## In$_2$Al$_6$N$_5$As$_3$ (P3m1, no. 156)
r²SCAN results
remark: doubtful
E$_f$: -0.7 eV atom⁻¹

## SrLi$_2$SiTe$_4$ (I222, no. 23)
PET-MAD-S 1.6 (machine-learned potential) results
remark: without LO-TO splitting
highest Γ-point phonon frequency: 362 1/cm

## strontium zirconate (Cmcm, no. 63), shear strain of +1.8% between the [100] and [001] directions
HSE results
average nearest-neighbor distance ⟨d$_{NN}$⟩: 2.189 Å
min. O–1NN distance: 2.088 Å
distance from O to its farthest first-shell neighbor: 2.098 Å

## Sc4Pt3Zn (P4/mmm), +1.6% biaxial strain in the (001) plane
r²SCAN results
out-of-plane strain ε$_⊥$ for the (001) orientation: -1.648 %

## MgHgZn2TeSe3 (Cm), -1.5% biaxial strain in the (001) plane
GGA-PBEsol results
hole conductivity effective mass (directional harmonic mean): 0.198 m_0
strain energy: 2.182 meV per atom
average in-plane normal stress (+ tensile, − compressive): -0.859 GPa

## Cu$_4$Zn$_2$SiGeS$_4$Te$_4$ (Amm2, no. 38)
r²SCAN results
E$_f$: -0.4 eV atom⁻¹

## Rb$_2$Ag$_2$HfS$_4$ (C222, no. 21)
GW (G0W0 from HSE06) results
computed min. direct gap: 3.909 eV

## MgV2O2F8 (C2/m)
DFT-LDA results
computed VBM–CBM gap: 3.4 eV

## wurtzite BeO (P63mc), -2.4% uniaxial strain along [1-100]
GGA-PBEsol results
hole conductivity effective mass (directional harmonic mean): 1.091 m_0
strain energy: 5.106 meV per atom
uniaxial stress (tension positive): -9.573 GPa

## CuCr$_5$Se$_8$ (F$\bar{4}$3m, no. 216), biaxial ε$_∥$ = -1.2%, (001) plane
WC results
net magnetic moment μ: 1.1 μB per atom

## Pb$_5$Hf$_3$Ti$_2$O$_{15}$ (R3m, no. 160)
GGA-PBEsol results
cell volume per atom: 13 Å3/atom

## Pb4Zn4Se7Te (P3m1), on the lattice of Cd4Zn4Se7Te
GW (G0W0 from r²SCAN) results
computed VBM–CBM gap: 0.7 eV